DFT results

r²SCAN + SOC run on BaAg2S2 (space group P-3m1), electrons finished: largest ratio of power factor to scattering time at 300 K = 1.8 ×10¹⁰ W/(m K² s), largest ratio of power factor to scattering time at 600 K = 5.0 ×10¹⁰ W/(m K² s), largest ratio of power factor to scattering time at 900 K = 9.0 ×10¹⁰ W/(m K² s)
r²SCAN + SOC run on Sr3In2O6 (space group I4/mmm, No. 139), negative charge carriers (e⁻) finished: largest ratio of power factor to scattering time at 300 K = 2.6 ×10¹⁰ W/(m K² s), largest ratio of power factor to scattering time at 600 K = 7.5 ×10¹⁰ W/(m K² s), largest ratio of power factor to scattering time at 900 K = 13 ×10¹⁰ W/(m K² s)